[Co(C₂H₆NO)(H₂O)₄]2+ (solvent: water), octahedral, singlet, ligand bound by 1 alcohol O and 1 amine N; ligand, in any protonation state: ethanolamine by ωB97M-V/SMD//B3LYP-D4 with no outer waters => IAO net charge q(Co) 1.42 e, intrinsic atomic orbital charge on the ethanolamine ligand -0.17 e, average H2O ligand charge (IAO) 0.19 e, net atomic charge of the most positive H from IAO population analysis 0.449 e